Task: estimate the r2SCAN+rVV10 result for Cu<sub>2</sub>RbBr<sub>3</sub> [Cmcm].
Answer: m<sub>e</sub>* 0.33 m_e

Q: What does r2SCAN+U give for NbTaMnO<sub>6</sub> [P2<sub>1</sub>2<sub>1</sub>2]?
A: The absolute value of the nuclear quadrupole coupling constant of niobium is 51.2 MHz and the highest NQR transition frequency for Nb is 8.45 MHz.

Task: estimate the r2SCAN meta-GGA result for α-ThSi2-type lanthanum disilicide.
Answer: ρλ product along the least favorable axis 17.1 ×10⁻¹⁶ Ω m²

Q: What does r2SCAN meta-GGA give for potassium nitrite [P2<sub>1</sub>/c]?
A: The bulk-to-shear modulus ratio is 2.41, the longitudinal sound velocity is 3.31 km s⁻¹, the shear wave velocity is 1.71 km s⁻¹, the Debye sound velocity v<sub>D</sub> is 1.92 km s⁻¹, the θ<sub>Debye</sub> is 219 K and the κ<sub>L</sub>,min is 0.55 W/(m K).

Q: What does r2SCAN meta-GGA give for Pt<sub>2</sub>Ti<sub>2</sub>GeSi [Pm]?
A: The r2SCAN-calculated gap in the absence of spin-orbit effects is 1.08 eV.

Q: What does r2SCAN meta-GGA give for Cu<sub>3</sub>Ni<sub>2</sub>La<sub>2</sub> [C2/m]?
A: The ε′(633 nm) is -4.7 and the imaginary permittivity ε″ at 633 nm is 19.

Q: What does r2SCAN meta-GGA give for TlLaS<sub>2</sub>O<sub>8</sub> [R-3m]?
A: The heat of formation is -2.08 eV per atom.

Q: What does r2SCAN+U+rVV10 give for Mn(SO<sub>4</sub>)<sub>2</sub>·2H<sub>2</sub>O [P-1]?
A: The net magnetization is 0.18 μB per atom.